First-principles data

When an O atom (bonded to 1 Ga and 3 Zn; 3.32 Å from the defect) at an O vacancy (charge +2; the missing O was bonded to 2 Ga and 2 Zn; nearest metals Zn at 1.6 Å, Zn at 2.1 Å, Ga at 2.4 Å, Ga at 2.9 Å and Zn at 3.1 Å) in a-GaZnO (Ga:Zn = 1:2) is calculated with LAK on r²SCAN geometries (remark: such values missed their lab check; a learned potential made the glass; includes a lasting rearrangement of the glass), the C_Q(¹⁷O) is 2.17 MHz.